At the r²SCAN level, an O atom (bonded to 1 In and 2 Ga; 2.92 Å from the defect) at an O vacancy holding one H (charge +1; as H on metal; the missing O was bonded to 2 In and 2 Ga; nearest metals Ga at 1.8 Å, In at 2.1 Å, Ga at 2.3 Å, In at 2.5 Å and In at 3.6 Å) in InGaZnO₄ (amorphous, quench rate = 270 K/ps) (remark: such values missed their lab check; a learned potential made the glass) shows a ¹⁷O quadrupolar coupling constant C_Q of 5.08 MHz and an asymmetry parameter η of the electric field gradient tensor of 0.49.
According to HSE06 on r2SCAN geometries, an O atom (bonded to 2 In, 1 Ga and 1 Zn; 2.86 Å from the defect) at an O vacancy holding two H (charge 0; as two H on metals; the missing O was bonded to 2 In and 1 Ga; nearest metals In at 1.8 Å, Ga at 2.1 Å, In at 2.4 Å, Ga at 3.1 Å and Zn at 3.4 Å) in amorphous In-Ga-Zn oxide (In:Ga:Zn = 3:1:2) (remark: such values missed their lab check; a learned potential made the glass; includes a lasting rearrangement of the glass) has a ¹⁷O quadrupolar coupling constant C_Q of 3.29 MHz.
At the HSE06 on r2SCAN geometries level, an O atom (bonded to 1 In, 1 Ga and 1 Zn; 3.13 Å from the defect) at an O vacancy holding one H (charge -1; as H on metal; the missing O was bonded to 3 In and 1 Zn; nearest metals Ga at 1.6 Å, In at 1.7 Å, In at 2.4 Å, Zn at 3.0 Å and In at 3.6 Å) in amorphous mixed oxide of indium, gallium and zinc in the atomic proportions 2:1:1 (remark: such values missed their lab check; a learned potential made the glass; metals trap two of the electrons, and in HSE06 such forms are almost never as stable as charge +1) shows a ¹⁷O quadrupolar coupling constant C_Q of 4.83 MHz.
At the LAK on r2SCAN geometries level, an O atom (bonded to 3 In and 1 Zn at 1.95 to 2.28 Å) in amorphous In-Ga-Zn oxide (In:Ga:Zn = 4:2:3) (defect-free, quenched sample 3) (remark: such values missed their lab check; a learned potential made the glass) shows a ¹⁷O quadrupolar coupling constant C_Q of -2.10 MHz.
According to HSE06 on r2SCAN geometries, an O atom (bonded to 4 Zn; 4.00 Å from the defect) at interstitial H (charge +1; as a hydroxyl; nearest metals Zn at 2.4 Å, Zn at 2.5 Å, Zn at 2.6 Å, In at 2.7 Å and Zn at 2.8 Å) in a-In-Zn-O (cation ratio In:Zn = 1:3) (remark: such values missed their lab check; a learned potential made the glass; includes a lasting rearrangement of the glass) has a ¹⁷O quadrupolar coupling constant C_Q of 3.15 MHz.
At the HSE06 on r2SCAN geometries level, an O atom (bonded to 3 In and 1 Zn; 3.51 Å from the defect) at interstitial H (charge -1; as a hydroxyl; nearest metals Zn at 2.7 Å, In at 2.7 Å, In at 2.8 Å, Zn at 2.8 Å and In at 3.0 Å) in amorphous In-Zn oxide (In:Zn = 1:1) (remark: such values missed their lab check; a learned potential made the glass; it may ionize in a larger cell; metals trap two of the electrons, and in HSE06 such forms are almost never as stable as charge +1; includes a lasting rearrangement of the glass) shows a ¹⁷O quadrupolar coupling constant C_Q of 2.52 MHz.
At the HSE06 on r2SCAN geometries level, an O atom (bonded to 3 In and 1 Ga at 1.91 to 2.34 Å) in a-In-Ga-O (cation ratio In:Ga = 3:1) (defect-free, quenched sample 2) (remark: such values missed their lab check; a learned potential made the glass) shows a ¹⁷O quadrupolar coupling constant C_Q of 2.54 MHz.
At the HSE06 on r2SCAN geometries level, an O atom (bonded to 1 Ga and 3 Zn; 2.83 Å from the defect) at interstitial H (charge -1; as H on metal; nearest metals Zn at 1.7 Å, Zn at 1.8 Å, Zn at 2.4 Å, Zn at 2.6 Å and Zn at 2.6 Å) in amorphous mixed oxide of indium, gallium and zinc in the atomic proportions 1:1:4 (remark: such values missed their lab check; a learned potential made the glass; usually not the lowest form at this charge) shows a ¹⁷O quadrupolar coupling constant C_Q of 2.98 MHz.
According to HSE06 on r2SCAN geometries, an O atom (neighbours Ga at 1.82 Å (which has 4 O), In at 2.04 Å (4 O), In at 2.18 Å (5 O); 2.54 Å from the defect) at an O vacancy holding one H (charge +1; as H on metal; the missing O was bonded to 3 In and 1 Ga; nearest metals In at 1.9 Å, In at 2.2 Å, In at 2.6 Å, Ga at 2.7 Å and In at 3.8 Å) in amorphous mixed oxide of indium, gallium and zinc in the atomic proportions 3:2:1 (remark: such values missed their lab check; a learned potential made the glass) has a ¹⁷O quadrupolar coupling constant C_Q of 6.04 MHz and an asymmetry parameter η of the electric field gradient tensor of 0.46.
At the r²SCAN level, an O atom (bonded to 2 In, 1 Ga and 1 Zn; 3.40 Å from the defect) at interstitial H (charge -1; as a hydroxyl; nearest metals In at 2.5 Å, Zn at 2.5 Å, In at 2.9 Å, Zn at 3.0 Å and In at 3.2 Å) in amorphous mixed oxide of indium, gallium and zinc in the atomic proportions 2:2:1 (remark: such values missed their lab check; a learned potential made the glass; metals trap two of the electrons, and in HSE06 such forms are almost never as stable as charge +1; includes a lasting rearrangement of the glass; the sign means little, as η is near 1) shows a ¹⁷O quadrupolar coupling constant C_Q of 3.14 MHz and an asymmetry parameter η of the electric field gradient tensor of 0.91.
At the HSE06 on r2SCAN geometries level, an O atom (bonded to 3 Ga at 1.81 to 1.98 Å) (the lower in coupling of 2 such) in amorphous In-Ga oxide (In:Ga = 1:5) (defect-free, quenched sample 2) (remark: such values missed their lab check; a learned potential made the glass; the sign means little, as η is near 1) shows a ¹⁷O quadrupolar coupling constant C_Q of -3.96 MHz.
According to HSE06 on r2SCAN geometries, an O atom (bonded to 1 In, 1 Ga and 1 Zn; 3.25 Å from the defect) at interstitial H (charge +1; as a hydroxyl; nearest metals Ga at 2.4 Å, Zn at 2.5 Å, Zn at 2.6 Å, Zn at 3.1 Å and Ga at 3.2 Å) in amorphous mixed oxide of indium, gallium and zinc in the atomic proportions 5:1:3 (remark: such values missed their lab check; a learned potential made the glass; includes a lasting rearrangement of the glass) has a ¹⁷O quadrupolar coupling constant C_Q of 5.04 MHz.
At the r²SCAN level, an O atom (bonded to 3 Ga at 1.86 to 1.90 Å) in amorphous mixed oxide of indium, gallium and zinc in the atomic proportions 1:3:2 (defect-free, quenched sample 3) (remark: such values missed their lab check; a learned potential made the glass) shows a ¹⁷O quadrupolar coupling constant C_Q of 5.95 MHz and an asymmetry parameter η of the electric field gradient tensor of 0.66.